First-principles data

Calculations on CaPtAs (I41md) (r2SCAN structure) with r2SCAN+SOC yield a ballistic conductance per area (across the (001) plane) of 0.169 ×10¹⁵ S/m², a ballistic conductance per area (across the (100) plane) of 0.320 ×10¹⁵ S/m², a ballistic conductance per area (across the (110) plane) of 0.365 ×10¹⁵ S/m², a ballistic conductance per area (across the (101) plane) of 0.320 ×10¹⁵ S/m² and a ballistic conductance per area (across the (111) plane) of 0.365 ×10¹⁵ S/m². Calculations on cubic Ta3Al2C (P4_132) (DFT-r2SCAN optimised crystal structure) with DFT (r2SCAN) yield a ballistic conductance per area (across the (001) plane) of 0.227 ×10¹⁵ S/m², a ballistic conductance per area (across the (110) plane) of 0.218 ×10¹⁵ S/m² and a ballistic conductance per area (across the (111) plane) of 0.218 ×10¹⁵ S/m². Calculations on Pd2B (Pnnm) with hybrid DFT (HSE06) (remark: not checked against measurements) yield a ballistic conductance per area (across the (001) plane) of 0.411 ×10¹⁵ S/m², a ballistic conductance per area (across the (100) plane) of 0.568 ×10¹⁵ S/m², a ballistic conductance per area (across the (010) plane) of 0.847 ×10¹⁵ S/m², a ballistic conductance per area (across the (110) plane) of 0.683 ×10¹⁵ S/m², a ballistic conductance per area (across the (101) plane) of 0.500 ×10¹⁵ S/m² and a ballistic conductance per area (across the (011) plane) of 0.529 ×10¹⁵ S/m². With DFT-PBEsol, we obtain for cubic PdAl (P2_13) (DFT-r2SCAN optimised crystal structure) a ballistic conductance per area (across the (001) plane) of 0.404 ×10¹⁵ S/m², a ballistic conductance per area (across the (110) plane) of 0.392 ×10¹⁵ S/m² and a ballistic conductance per area (across the (111) plane) of 0.405 ×10¹⁵ S/m². With LAK, we obtain for orthorhombic Au2Ga (Cmc2_1) (DFT-r2SCAN optimised structure, a0 < c0 < b0) a ballistic conductance per area (across the (001) plane) of 0.283 ×10¹⁵ S/m², a ballistic conductance per area (across the (100) plane) of 0.320 ×10¹⁵ S/m², a ballistic conductance per area (across the (010) plane) of 0.297 ×10¹⁵ S/m², a ballistic conductance per area (across the (110) plane) of 0.318 ×10¹⁵ S/m², a ballistic conductance per area (across the (101) plane) of 0.312 ×10¹⁵ S/m² and a ballistic conductance per area (across the (011) plane) of 0.288 ×10¹⁵ S/m². Calculations on hexagonal LiCaSn (P-6m2) (DFT-r2SCAN optimised crystal structure) with r2SCAN+SOC yield a ballistic conductance per area (across the (0001) plane) of 0.163 ×10¹⁵ S/m², a ballistic conductance per area (across the (10-10) plane) of 0.215 ×10¹⁵ S/m², a ballistic conductance per area (across the (11-20) plane) of 0.222 ×10¹⁵ S/m² and a ballistic conductance per area (across the (10-11) plane) of 0.214 ×10¹⁵ S/m². With LAK, we obtain for hexagonal NiPdP (P-62m) (DFT-r2SCAN optimised crystal structure) a ballistic conductance per area (across the (0001) plane) of 0.604 ×10¹⁵ S/m², a ballistic conductance per area (across the (10-10) plane) of 0.560 ×10¹⁵ S/m², a ballistic conductance per area (across the (11-20) plane) of 0.578 ×10¹⁵ S/m² and a ballistic conductance per area (across the (10-11) plane) of 0.584 ×10¹⁵ S/m². With hybrid DFT (HSE06), we obtain for orthorhombic LuAlSi (Cmcm) (DFT-r2SCAN optimised structure, a0 < c0 < b0) a ballistic conductance per area (across the (001) plane) of 0.363 ×10¹⁵ S/m², a ballistic conductance per area (across the (100) plane) of 0.527 ×10¹⁵ S/m², a ballistic conductance per area (across the (010) plane) of 0.289 ×10¹⁵ S/m², a ballistic conductance per area (across the (110) plane) of 0.501 ×10¹⁵ S/m², a ballistic conductance per area (across the (101) plane) of 0.471 ×10¹⁵ S/m² and a ballistic conductance per area (across the (011) plane) of 0.358 ×10¹⁵ S/m². With hybrid DFT (HSE06), we obtain for orthorhombic SrPtIn (Pnma) (r²SCAN geometry, b < a < c setting) a ballistic conductance per area (across the (111) plane) of 0.462 ×10¹⁵ S/m². With DFT (r2SCAN), we obtain for tetragonal In5Bi3 (I4/mcm) (DFT-r2SCAN optimised crystal structure) (remark: without dispersion, so weakly bound layers or chains may lie too far apart) a ballistic conductance per area (across the (001) plane) of 0.336 ×10¹⁵ S/m², a ballistic conductance per area (across the (100) plane) of 0.420 ×10¹⁵ S/m², a ballistic conductance per area (across the (110) plane) of 0.405 ×10¹⁵ S/m², a ballistic conductance per area (across the (101) plane) of 0.403 ×10¹⁵ S/m² and a ballistic conductance per area (across the (111) plane) of 0.404 ×10¹⁵ S/m². With DFT (r2SCAN), we obtain for NaCl-type YSe (DFT-r2SCAN optimised crystal structure) (remark: the lattice has imaginary phonons at 295 K in one or more functionals) a ballistic conductance per area (across the (001) plane) of 0.644 ×10¹⁵ S/m², a ballistic conductance per area (across the (110) plane) of 0.712 ×10¹⁵ S/m² and a ballistic conductance per area (across the (111) plane) of 0.736 ×10¹⁵ S/m². Calculations on Ti3B4 (Immm) (r2SCAN structure, axes a < b < c) with hybrid DFT (HSE06) yield a ballistic conductance per area (across the (111) plane) of 0.586 ×10¹⁵ S/m².